First-principles data

[HSE06 on r²SCAN geometries] chlorinated monoclinic HfO2(-111), with 2.3 terminal Cl and 6.9 bridging Cl per nm², recoil ejection of HfCl from the surface, kick along the outward normal to the group HfCl as a whole with ligands that it shared with its neighbours, which has 6 Hf-O, 1 Hf-Cl and 1 Cl-Hf bonds to the surface and whose Hf lies 2.88 Å below the highest atom, 1.31 nm² cell at 0 K (remark: not checked against measurements): rigid separation energy of neutral HfCl from the surface (no atoms relaxed) = 20.85 eV